A (11-216)-oriented surface of SrO (strontium oxide) in #194 was studied in r²SCAN (remark: on (1 1 −2 16), C next to Sr, H to O), where its EFS(CH4 dissociation, adjacent fragments, r²SCAN) equals -0.02 eV.
The (001) surface of Sr2IrVO6 in I4/m was studied in r²SCAN (remark: on (001), C next to Sr and V, H to O), where its EFS(CH4 dissociation, adjacent fragments, r²SCAN) equals -0.28 eV.
The (001) surface of Sc2CoGa in P4/mmm was studied in r²SCAN (remark: on the Sc side of (001), C next to Sc, H to Co and Sc), where its EFS(CH4 dissociation, adjacent fragments, r²SCAN) equals -0.77 eV.
intermetallic LaRu (010) in #63 was studied in r²SCAN (remark: on (010), C next to La, H to Ru), where its EFS(CH4 dissociation, adjacent fragments, r²SCAN) equals -0.52 eV.
A (130)-oriented surface of BaAc2O4 (barium actinium oxide) in #63 was studied in r²SCAN (remark: on (130), C next to Ac and Ba, H to O), where its EFS(CH4 dissociation, adjacent fragments, r²SCAN) equals 0.50 eV.
Within r²SCAN, the (201) surface of Ti2Pd2In in P4/mbm (remark: on (201), nearest to Pd and Ti) is found to have an EFS(CH4 dissociation, adjacent fragments, r²SCAN) of -0.26 eV.
Within r²SCAN, TiSi39C40 (010) in #6 (remark: on the SiC side of (010), C next to Si, H to C) is found to have an EFS(CH4 dissociation, adjacent fragments, r²SCAN) of -1.87 eV.
Within r²SCAN, a (001)-oriented surface of SmCoGe2 (samarium cobalt germanide) in #63 (remark: on (001), C next to Co, H to Co and Sm) is found to have an EFS(CH4 dissociation, adjacent fragments, r²SCAN) of 0.58 eV.
intermetallic ThCu4Ag (111) in #216 was studied in r²SCAN (remark: on the Ag side of (111), nearest to Cu and Th), where its EFS(CH4 dissociation, adjacent fragments, r²SCAN) equals 0.56 eV.
Within r²SCAN, a (101)-oriented surface of TbNiGe (terbium nickel germanide) in #62 (remark: on (101), nearest to Ni and Tb) is found to have an EFS(CH4 dissociation, adjacent fragments, r²SCAN) of 0.18 eV.
The (100) surface of MgB2C2 in Pbcn was studied in r²SCAN (remark: on (100), C next to Mg, H to C), where its EFS(CH4 dissociation, adjacent fragments, r²SCAN) equals -0.70 eV.
A (10-10)-oriented surface of Sr2Ge (strontium germanide) in #189 was studied in r²SCAN (remark: on (10−10), C next to Sr, H to Ge), where its EFS(CH4 dissociation, adjacent fragments, r²SCAN) equals -0.29 eV.
intermetallic Y5Sn3 (0001) in #193 was studied in r²SCAN (remark: on (0001), next to Y), where its EFS(CH4 dissociation, adjacent fragments, r²SCAN) equals -1.51 eV.
Within r²SCAN, a (130)-oriented surface of ThAl4C4 (thorium aluminum carbide) in #87 (remark: on (130), C next to Th, H to C) is found to have an EFS(CH4 dissociation, adjacent fragments, r²SCAN) of -0.23 eV.
The (001) surface of MgHf23C12N12 in Pm was studied in r²SCAN (remark: on the first side of (001), C next to Hf, H to C), where its EFS(CH4 dissociation, adjacent fragments, r²SCAN) equals 0.39 eV.
Within r²SCAN, a (110)-oriented surface of Th3Ni3Sb4 (thorium nickel antimonide) in #220 (remark: on (110), nearest to Ni) is found to have an EFS(CH4 dissociation, adjacent fragments, r²SCAN) of 0.19 eV.
Within r²SCAN, a (131)-oriented surface of LaRh2As (lanthanum rhodium arsenide) in #63 (remark: on (131), next to La and Rh) is found to have an EFS(CH4 dissociation, adjacent fragments, r²SCAN) of -0.19 eV.
Within r²SCAN, intermetallic TbIrGa (101) in #62 (remark: on (101), nearest to Ir and Tb) is found to have an EFS(CH4 dissociation, adjacent fragments, r²SCAN) of -0.20 eV.
Within r²SCAN, ordered TaGa2.5Al0.5 (100) in #4 (remark: on (100), C next to Ta, H to Ga and Ta) is found to have an EFS(CH4 dissociation, adjacent fragments, r²SCAN) of 0.25 eV.
intermetallic YNiIn2 (135) in #63 was studied in r²SCAN (remark: on (135), next to Ni and Y), where its EFS(CH4 dissociation, adjacent fragments, r²SCAN) equals -0.20 eV.
A (010)-oriented surface of Y2NiN (yttrium nickel nitride) in #63 was studied in r²SCAN (remark: on the Y side of (010), nearest to Ni and Y), where its EFS(CH4 dissociation, adjacent fragments, r²SCAN) equals -0.55 eV.
intermetallic Y3Zr2PbSn2 (001) in #63 was studied in r²SCAN (remark: on (001), C next to Zr, H to Y and Zr), where its EFS(CH4 dissociation, adjacent fragments, r²SCAN) equals -0.79 eV.
The (110) surface of Pd16Se7 in I-43m was studied in r²SCAN (remark: on the Pd side of (110), nearest to Pd), where its EFS(CH4 dissociation, adjacent fragments, r²SCAN) equals 0.67 eV.
intermetallic HfZr3Ti5 (10-13) in #187 was studied in r²SCAN (remark: on the ZrTi2 side of (10−13), next to Ti and Zr), where its EFS(CH4 dissociation, adjacent fragments, r²SCAN) equals -1.43 eV.
Within r²SCAN, the (110) surface of TaPtGa in F-43m (remark: on (110), nearest to Pt and Ta) is found to have an EFS(CH4 dissociation, adjacent fragments, r²SCAN) of -1.68 eV.
Within r²SCAN, a (103)-oriented surface of Rh2ZnB2 (rhodium zinc boride) in #139 (remark: on (103), C next to B, H to Rh) is found to have an EFS(CH4 dissociation, adjacent fragments, r²SCAN) of 0.22 eV.
Within r²SCAN, intermetallic Y2RuRh (110) in #225 (remark: on (110), next to Ru and Y) is found to have an EFS(CH4 dissociation, adjacent fragments, r²SCAN) of -1.47 eV.
The (011) surface of RbNa2As in Pmmn was studied in r²SCAN (remark: on (011), C next to Na and Rb, H to As), where its EFS(CH4 dissociation, adjacent fragments, r²SCAN) equals 0.73 eV.
A (11-20)-oriented surface of La3ZnAlO7 (lanthanum zinc aluminum oxide) in #173 was studied in r²SCAN (remark: on (11−20), C next to La, H to O), where its EFS(CH4 dissociation, adjacent fragments, r²SCAN) equals 0.65 eV.
Within r²SCAN, intermetallic Lu2Ni2In (010) in #65 (remark: on the Lu side of (010), nearest to Lu and Ni) is found to have an EFS(CH4 dissociation, adjacent fragments, r²SCAN) of -0.55 eV.
A (010)-oriented surface of Ac2NiN (actinium nickel nitride) in #63 was studied in r²SCAN (remark: on the AcN side of (010), nearest to Ac and N), where its EFS(CH4 dissociation, adjacent fragments, r²SCAN) equals 0.07 eV.
A (110)-oriented surface of OsSi (osmium silicide) in #221 was studied in r²SCAN (remark: on (110), nearest to Os), where its EFS(CH4 dissociation, adjacent fragments, r²SCAN) equals 0.02 eV.